Crystal, System, Theory, Remark, Mean Cl-P ICOHP (added Cl bonded to 1 P) [eV], Mean Cl-P bond order ICOBI (added Cl bonded to 1 P)
"Cl adsorbed on clean InP(110), coverage 1.4 nm⁻²", "periodic surface cell, 1.47 nm² in area", r²SCAN+rVV10, from a provisional projection, -6.17, 0.89